First-principles data

Within GGA-PBEsol, tetragonal P1 Ta2 (I4/mcm) is found to have a lowest optical phonon at the zone centre (negative if imaginary) of 100.7 cm⁻¹.
monoclinic Cl2 Nb1 O1 (C2/m) was studied in PBEsol+DMFT, where its largest lasting moment of a d shell in the paramagnet equals 0.000 μB and its largest instantaneous moment of a d shell equals 1.460 μB.